PBEsol+DMFT run on PtNi2Ge4 [R-3m] finished: maximum long-time d-shell magnetic moment in the paramagnetic phase = 0.035 μ_B, maximum equal-time d-shell moment = 0.986 μ_B, QP mass enhancement = 1.087
DFT-PBEsol run on Cu2CdGeSe2Te2 [Fmm2], As substituting for Te, 1 in 8 finished: substitutional energy = 0.52 eV
DFT (LDA) run on MoO2Cl2, two-dimensional (2D) nanosheet finished: conduction band minimum below the vacuum level = 5.96 eV
DFT-PBEsol run on CsFeS2O8 [P-3], neutral sulfur vacancy, 36-atom cell (remark: not the ground state; doubtful: two programs disagree under PBEsol) finished: total spin moment per cell = 15 μ_B
BEEF-vdW run on ordered TaRhGa0.5Al0.5 [Amm2] finished: volume per atom = 15.5 Å³/atom
TASK run on Li3H3N2 [Pm], neutral nitrogen vacancy (4-fold site), 32-atom cell finished: total spin moment per cell = 1 μ_B, largest local magnetic moment (spin contribution) = 0.076 μ_B
v2-sregTM run on Ba8ZnGa2 [C2/m] finished: electronic density of states near the Fermi level (within about 0.4 eV) = 1.071 states/eV per atom
OFR2 run on Au2Ag3In2 [C2/m], (001) surface, 13.1 Å film (remark: doubtful) finished: electronic density of states near the Fermi level (within about 0.2 eV) = 0.386 states/eV per atom
DFT-r2SCAN run on TaNb2 [I4/mmm], (001) surface, 9.8 Å film finished: E_vac − EF = 3.60 eV
GAM run on Cu2CaSiTe4 [Fmm2] (remark: doubtful) finished: directionally averaged hole effective mass (harmonic mean) = 0.567 m_0
DFT-r2SCAN run on SrAg3Ga [I4mm] finished: E_form = -0.23 eV/atom
PET-OMAD-S+D3(BJ) (machine-learned potential) run on Ta2W2O11 [R-3m] finished: volume per atom = 15.3 Å³/atom